DFT results

Calculations on the N_O–F_O complex in theta-Al2O3 (charge +1, spin 1/2, on the O site with 3 Al at a mean 1.83 Å and the O site with 3 Al at a mean 1.79 Å, about C1 symmetry, nucleus: O with 3 Al at 1.73 to 1.90 Å, 2.84 Å from the atom with the most spin) with HSE06 yield a ¹⁷O isotropic hyperfine coupling constant of -5.94 MHz, an axial component of the ¹⁷O hyperfine tensor, (A∥ − A_iso)/2 of -4.42 MHz, a CQ(¹⁷O) of 3.62 MHz, an asymmetry of the EFG tensor of 0.29, a net unpaired spin inside the atomic Voronoi polyhedron of 0.025 electrons and a s-orbital spin population in the atom's PAW sphere of 0.001 electrons.
With HSE06, we obtain for the point defect W_Hf in ferroelectric orthorhombic HfO2 (charge -3, spin 1/2, about C1 symmetry, nucleus: O with 1 W at 2.03 Å and 3 Hf at 2.04 to 2.86 Å, 2.03 Å from the atom with the most spin) (remark: the electron may be partly the host's own) a ¹⁷O isotropic hyperfine coupling constant of 1.18 MHz, an axial component of the ¹⁷O hyperfine tensor, (A∥ − A_iso)/2 of -6.83 MHz, a net unpaired spin inside the atomic Voronoi polyhedron of 0.054 electrons and an integrated p spin density inside the atomic PAW sphere of 0.018 electrons.
Calculations on the point defect Co_Ti in rutile TiO2 (charge +2, spin 3/2, about Cs symmetry, nucleus: O with 1 Co at 1.83 Å and 2 Ti at 2.17 to 2.20 Å, with the most spin, mean of 2 alike) with r2SCAN on HSE06 geometries (remark: a lower, rearranged state exists; in a test radical the isotropic part was over 25% off the all-electron value) yield a ¹⁷O isotropic hyperfine coupling constant of -26.7 MHz and an axial component of the ¹⁷O hyperfine tensor, (A∥ − A_iso)/2 of -33.0 MHz.
With DD-PBE0 on HSE06 geometries, we obtain for the In_Ga–Be_Ga complex in monoclinic Ga2O3 (charge +1, spin 1, on the Ga site with 4 O at a mean 1.84 Å and the Ga site with 6 O at a mean 2.00 Å, about C1 symmetry, nucleus: O with 3 Ga at 1.87 to 2.00 Å, 4.55 Å from the atom with the most spin) a ¹⁷O isotropic hyperfine coupling constant of -25.9 MHz, an axial component of the ¹⁷O hyperfine tensor, (A∥ − A_iso)/2 of -19.0 MHz, a CQ(¹⁷O) of 1.50 MHz and a net unpaired spin inside the atomic Voronoi polyhedron of 0.222 electrons.
Calculations on the W_Hf–Al_Hf complex in ordered Hf0.5Zr0.5O2 (Pc, #7) (polar orthorhombic phase, Hf and Zr in alternate (001) planes, charge 0, spin 1/2, about C1 symmetry, nucleus: O with 1 Al at 2.07 Å, 2 Zr at 2.16 to 2.35 Å and 1 W at 2.23 Å, 2.23 Å from the atom with the most spin) with r2SCAN on HSE06 geometries (remark: in a test radical the isotropic part was over 25% off the all-electron value) yield a ¹⁷O isotropic hyperfine coupling constant of -5.01 MHz and an axial component of the ¹⁷O hyperfine tensor, (A∥ − A_iso)/2 of -4.09 MHz.
With r2SCAN on HSE06 geometries, we obtain for the F_O–Al_Si complex in hafnon (HfSiO4) (charge -1, spin 1/2, about Cs symmetry, nucleus: O with 1 Si at 1.60 Å and 2 Hf at 2.18 to 2.19 Å, 2.18 Å from the atom with the most spin, mean of 2 alike) (remark: this charge is never the stable one; in a test radical the isotropic part was over 25% off the all-electron value) a ¹⁷O isotropic hyperfine coupling constant of 2.50 MHz and an axial component of the ¹⁷O hyperfine tensor, (A∥ − A_iso)/2 of -1.05 MHz.
With r2SCAN on HSE06 geometries, we obtain for the point defect Mn_Zr in monoclinic ZrO2 (P21/c, #14) (charge +1, spin 2, about C1 symmetry, nucleus: O with 3 Zr at 2.05 to 2.19 Å, 4.1 Å from the atom with the most spin) (remark: in a test radical the isotropic part was over 25% off the all-electron value) a ¹⁷O isotropic hyperfine coupling constant of -2.13 MHz and an axial component of the ¹⁷O hyperfine tensor, (A∥ − A_iso)/2 of -1.99 MHz.
With r2SCAN on HSE06 geometries, we obtain for the Li_Zn–Ag_Zn complex in zincite (ZnO) (charge 0, spin 1, about Cs symmetry, nucleus: O with 3 Zn at 2.01 to 2.02 Å and 1 Ag at 2.10 Å, 2.1 Å from the atom with the most spin) (remark: in a test radical the isotropic part was over 25% off the all-electron value) a ¹⁷O isotropic hyperfine coupling constant of -26.1 MHz and an axial component of the ¹⁷O hyperfine tensor, (A∥ − A_iso)/2 of -20.7 MHz.
Calculations on the V_O–Hf_Ge complex in quartz-type GeO2 (charge +1, spin 1/2, about C1 symmetry, nucleus: O with 2 Ge at 1.74 Å, 4.43 Å from the atom with the most spin) with HSE06 (remark: this charge is never the stable one) yield a ¹⁷O isotropic hyperfine coupling constant of -7.71 MHz, an axial component of the ¹⁷O hyperfine tensor, (A∥ − A_iso)/2 of -1.02 MHz, a CQ(¹⁷O) of -7.60 MHz, an asymmetry of the EFG tensor of 0.56, a net unpaired spin inside the atomic Voronoi polyhedron of 0.006 electrons and a s-orbital spin population in the atom's PAW sphere of 0.001 electrons.
Calculations on the Zn_Sn–Ta_Sn complex in cassiterite (SnO2) (charge +1, spin 1, about C1 symmetry, nucleus: O with 2 Sn at 2.19 to 2.21 Å and 1 Zn at 2.22 Å, 2.88 Å from the atom with the most spin) with HSE06 yield a ¹⁷O isotropic hyperfine coupling constant of -25.3 MHz, an axial component of the ¹⁷O hyperfine tensor, (A∥ − A_iso)/2 of -66.7 MHz, a CQ(¹⁷O) of -13.7 MHz, an asymmetry of the EFG tensor of 0.06, a net unpaired spin inside the atomic Voronoi polyhedron of 0.930 electrons and a s-orbital spin population in the atom's PAW sphere of 0.013 electrons.
Calculations on the point defect Os_Ti in antiferrodistortive SrTiO3 (charge -1, spin 1/2, about C4h symmetry, nucleus: O with 1 Ti at 1.85 Å, 1 Os at 2.02 Å and 4 Sr at 2.77 to 2.80 Å, 2.02 Å from the atom with the most spin, mean of 2 alike) with PBEsol on HSE06 geometries (remark: some of the distortion may be the host's own) yield a ¹⁷O isotropic hyperfine coupling constant of -0.18 MHz, an axial component of the ¹⁷O hyperfine tensor, (A∥ − A_iso)/2 of 0.61 MHz, a CQ(¹⁷O) of -2.93 MHz and a net unpaired spin inside the atomic Voronoi polyhedron of 0.007 electrons.
With PBEsol on HSE06 geometries, we obtain for the S_O–Mg_Si complex in quartz (SiO2) (P3221, #154) (charge +1, spin 1/2, about C1 symmetry, nucleus: O with 1 S at 1.59 Å and 1 Si at 1.72 Å, 1.59 Å from the atom with the most spin) (remark: this charge is never the stable one) a ¹⁷O isotropic hyperfine coupling constant of -7.35 MHz, an axial component of the ¹⁷O hyperfine tensor, (A∥ − A_iso)/2 of -23.7 MHz, a CQ(¹⁷O) of -9.67 MHz and a net unpaired spin inside the atomic Voronoi polyhedron of 0.136 electrons.